How well do first-principles methods describe CaHPO4 (P-1)?

Formation energy
- calculated, r²SCAN: -2.556 eV/atom
- experiment: -1814.4 kJ/mol, or -2.6864 eV/atom (formation enthalpy, monetite, 298 K)
- experiment: -435.2 kcal/mol, or -2.696 eV/atom (formation enthalpy, 298 K)
- experiment: -1814.4 kJ/mol, or -2.6864 eV/atom (formation enthalpy, single crystal, 298 K)

Density
- calculated, r²SCAN: 2.88 g/cm³
- experiment: 2.929 g/cm³ (monetite, specific gravity)
- experiment: 2.9 g/cm³
- experiment: 2.92 g/cm³ (triclinic)
- experiment: 2.89 g/cm³ (monetite, triclinic, single crystal, 298 K, calculated from X-ray cell)